Sc4In2O9 [P-3c1] | DFT-r2SCAN | bulk modulus: 185 GPa
AgAl3As2Se2 [P-4m2] | DFT-HSE06 | calculated least direct gap: 2.08 eV
KBaAg2Po4 [I4mm] | DFT-r2SCAN | volume: 34.0 Å³ per atom
Ga2GeO5 [P-1] | r2SCAN+rVV10 | net moment: 0.00 μB per atom
Cs2AgNdBr6 [Fm-3m] | HSEsol | volume: 36.2 Å³ per atom
LuPb2 [I4/mmm] | DFT-r2SCAN | energy of formation: -0.18 eV per atom
ordered In0.5Ga0.5N [I-42d] | the study of doping limits (r2SCAN, against HSE06's band edges) | n-type doping limit below the conduction-band bottom: -2.17 eV | p-type doping limit above the valence-band top: 0.06 eV
MgZn2Se2S [Cmc21] | DFT-r2SCAN | electronic permittivity by r2SCAN: 5.27